We ran PBEsol on PtBiAs (P2_13) and found that its real refractive index (193 nm) is 1.291 and its optical constant k at λ = 193 nm is 2.273. When Cd7HgS7Se (Cm) is calculated with HSE06, the computed maximum bandgap in the neighbourhood of the Fermi energy is 1.815 eV and the computed occupied-unoccupied gap is 1.815 eV. When a neutral vacancy on the Sr sublattice (V(Sr)) (next to 4 F and 5 O) in Sr2FeO3F (I4mm) (28-atom cell) is calculated with PBEsol, the net magnetic moment of the simulation cell (spin only) is 2 μB and the maximum atom-resolved spin moment is 3.413 μB. When neutral antisite Ir on the Si sublattice (Ir(Si)) (site 2 of 2) in SrCaIr2Si2 (P4mm) (24-atom cell, from the pure elements) is calculated with PBEsol, the E_f is 2.59 eV. We ran LDA on the (110) facet of C1b NiMnSb (10.3 Å film) and found that its electronic density of states near the Fermi level (within about 0.2 eV) is 0.381 states/eV per atom, its near-EF spin polarization is 46.43 % and its maximum atom-resolved spin moment is 3.907 μB. When the (110) facet of Co3Cu (P4/mmm) (3.5 Å film) is calculated with HSE06, the electronic density of states near the Fermi level (within about 0.2 eV) is 0.238 states/eV per atom, the near-EF spin polarization is -35.20 % and the maximum atom-resolved spin moment is 2.140 μB. When the (101) facet of Nb4VGa3 (I4/mcm) (6.7 Å film) is calculated with HSE06, the work function φ is 3.82 eV. We ran PBEsol on a neutral O interstitial (O(i)) in Sr2MoAlO6 (Fm-3m) (40-atom cell) and found that its electronic density of states near the Fermi level (within about 0.4 eV) is 0.280 states/eV per atom, its near-EF spin polarization is 30.76 %, its net magnetic moment of the simulation cell (spin only) is 1.636 μB and its maximum atom-resolved spin moment is 0.344 μB.